Compound	Symmetry	Case	Functional	Remark	Result
Ge(110), with one H on each top Ge atom	-	etch step (*Ge)(*GeH)2GeH + HF(g) → (*GeH)2GeHF + *GeH (HF breaking the Ge-Ge back bond), 1.36 nm² cell	HSE06-D3(BJ)//r²SCAN+rVV10	its k-points omit Γ, so the gap may be too wide	calculated pre-reaction bandgap of the thin slab with surface states 2.47 eV; energy of the highest occupied state of the initial slab, referenced to vacuum -5.14 eV; slab conduction band minimum (CBM) including surface states, relative to vacuum, before reaction -2.67 eV; calculated thin-slab energy gap at the reaction saddle point, taking surface states into account 2.00 eV; calculated band gap of the thin slab with adsorbed products, including surface states 2.48 eV
clean W(110)	-	reaction HfCp(OMe)3 → C8H13HfO3* + H* (by C-H scission; HfCp(OMe)3 = (cyclopentadienyl)trimethoxohafnium) at a full inhibitor layer of acetic acid (bound by AcOH → C2H3O2* + ½ H2; 7.4 per nm²), 1.48 nm² supercell	r²SCAN+rVV10	the inhibitors move aside, over an unknown barrier	reacting C-H distance at the transition state 1.88 Å; reacting H-W distance at the transition state 1.84 Å; reacting C-W distance at the transition state 3.21 Å
reaction SiH2SiH2* → 2 SiH2* on Si/Ti-terminated C54-TiSi2(131) (axes a < b < c)	-	-	r²SCAN+rVV10//rev-vdW-DF2	not checked against measurements	energy of reaction with all species adsorbed separately -1.10 eV
Ge (Fd-3m) with Sb on 3.12% of the Ge sites (1.4×10²¹ cm⁻³)	-	periodic array of neutral dopants, at the undoped r2SCAN lattice, no spin-orbit coupling, conduction band edge taken at L	LAK on r²SCAN geometries	the same calculation in HSE06 missed its lab check	calculated energy gap change of the dopant-free host with an equal number of excess electrons in a homogeneous neutralizing background -0.013 eV
(0001) surface of β-Si$_{3}$N$_{4}$ with NH$_{2}$ and NH coverages of 6.0 and 6.0 nm⁻²	-	N atom (in ClH7HfN3Si; bonded to 2 H and Hf; accepting an H bond from N) of the adsorbed product of the step Hf-N-H* + SiH2Cl2 → Hf-N-SiH2Cl* + HCl (earlier: HfCl4 binds at N-H and loses Cl as HCl, then NH3 replaces the grafted group's Cl with NH2, releasing HCl (three times)), coverage = 0.67/nm2	HSE06 ΔSCF on r²SCAN+rVV10 geometries	not checked against measurements; the product may have lower forms	N 1s BE shift from N with 3 bonded H neighbors in NH$_{3}$ vapor -4.27 eV
the gas-phase reaction AlMe2(OiPr) → AlMe(OiPr) + Me	-	-	a collision-limit estimate on ωB97M-V//PBE0-D3(BJ)	not checked against measurements	log₁₀ of the upper-bound high-pressure-limit rate coefficient in s⁻¹ at 200 °C -21.3; log₁₀ of the upper-bound high-pressure-limit rate coefficient in s⁻¹ at 300 °C -14.4; log₁₀ of the upper-bound high-pressure-limit rate coefficient in s⁻¹ at 400 °C -9.6
an isolated pair of neutral Ti and Rb atoms	-	lowest electronic state found, relative to the separate atoms	scalar-relativistic ωB97M-V	not checked against measurements	interaction potential at an internuclear distance of 1.2 Å 60.27 eV; interaction potential at an internuclear distance of 1.3 Å 41.26 eV; interaction potential at an internuclear distance of 1.4 Å 28.35 eV; interaction potential at an internuclear distance of 1.5 Å 19.53 eV; interaction potential at an internuclear distance of 1.6 Å 13.46 eV; interaction potential at an internuclear distance of 1.8 Å 6.382 eV
gaseous [AlMe2(OtBu)]2	-	-	PBE0-D3(BJ)	-	permanent electric dipole moment 0.01 D; HOMO energy level -6.85 eV; calculated energy difference between the LUMO and the HOMO 6.53 eV; zero-point vibrational energy (ZPVE) 1045.1 kJ/mol; standard-state entropy at 298 K 670 J/(mol K); harmonic wavenumber of the most intense infrared absorption 970 cm⁻¹
1L-WS$_{2}$ on polar 1L-Ga$_{2}$S$_{3}$ (α-In$_{2}$Se$_{3}$ type)	-	2×2 WS$_{2}$ on the octahedral side of a √3×√3 polar layer strained to match, 30° twist, P away from WS$_{2}$	rev-vdW-DF2	not checked against measurements	valence band offset (VBO) of WS$_{2}$ measured upward from the polar layer's valence band edge 1.069 eV; valence band edge E$_{v}$ of WS$_{2}$ referenced to the vacuum level beneath the polar layer -4.602 eV; CBM offset ΔE$_{CBM}$ of WS$_{2}$ referenced to the polar layer 1.325 eV; lowest conduction-band energy of WS$_{2}$ referred to the vacuum on the polar-layer side of the heterostructure -2.714 eV
SiCl$_{4}$ on GaN(0001) with 75% of top Ga sites capped by OH and 25% by H$_{2}$O	-	coverage 0.95 per nm², reacted: split into SiOCl3 (with O from the surface, unbound) and Cl (on Ga), 1 Si-Cl bond opened	HSE06-D3//r²SCAN+rVV10	not checked against measurements; the slab has an unscreened polarization field; the surface is metastable, as it has a lower form; other products may be lower	reactive adsorption energy from the gas (negative if exothermic) -1.82 eV
bilayer of WSSe (Se-W-S from the bottom) on WSSe (S-W-Se from the bottom) sliding from AbA BcB to AbA CaC stacking	-	atomic planes listed from the bottom, A/B/C for anions and a/b/c for cations	LDA	not checked against measurements; the LDA lacks long-range dispersion	binding energy between the layers 11.98 meV/Å^2
borophosphosilicate glass with three B and two P to 14 Si (modelled as Si28B6P4O75)	-	reaction Si-O + NH3 → Si-NH2 + H-O of one molecule with one Si-O bond, at one 1.64 Å bond picked as typical, with the attacked Si bonded to 4 O, and the leaving O to 2 Si at an angle of 128° to the bond, in the product	r²SCAN+rVV10	the glass is a bond-switching model	distance between the attacked Si and the leaving O 3.98 Å; Si–N distance (attacked atom to the molecule's N) 1.68 Å; d(N_molecule–H_transferred) 3.43 Å; d(O_leaving–H_transferred) 0.97 Å
zinc telluride (ZnTe)	F-43m	point defect B$_{\mathrm{Te}}$	HSE06	-	emission FWHM at 300 K for electron capture in charge state -1 0.32 eV
gas-phase reaction Sc(Me-amd)Cp2 → Sc(CH3)Cp2 + CH3NCNCH3	-	Me-amd: N,N'-dimethylacetamidinate	PBE0-D3(BJ)	not checked against measurements	Δ$_{r}$H(298 K) 298.0 kJ/mol; reaction entropy at 298 K and 1 bar 200 J/(mol K)
isolated neutral B–Ta atom pair	-	most stable electronic state found, E = 0 for the dissociated atoms	scalar-relativistic r²SCAN	not checked against measurements; lacks spin-orbit coupling, which matters here	interaction potential at an internuclear distance of 1.3 Å 6.857 eV; interaction potential at an internuclear distance of 1.4 Å 2.964 eV; interaction potential at an internuclear distance of 1.5 Å 0.295 eV; interaction potential at an internuclear distance of 1.6 Å -1.395 eV; interaction potential at an internuclear distance of 1.8 Å -2.993 eV
gaseous AcOtBu	-	name: tert-butyl acetate	ωB97M-V//ωB97X-D3(BJ)	not checked against measurements; the ion is at best metastable	EA (adiabatic, anion made up of loosely associated fragments) -0.22 eV; VDE of the anion (dissociated into weakly bound fragments) 2.93 eV